DFT results

- Ta₄V₂Si₅ in Ibam: DFT (r2SCAN) mean imaginary part of the interband dielectric function from 800 to 2500 nm 41
- Cd₂GeTe₄ in I4̄: r2SCAN+rVV10 shifted to the HSE06 gap n∞ 3.07, high-frequency dielectric constant 9.43, refractive index at 589 nm 4.00, birefringence Δn at long wavelengths 0.039, birefringence (λ = 589 nm) 0.227, photon energy hν at the 1 per micron onset of direct absorption 1.37 eV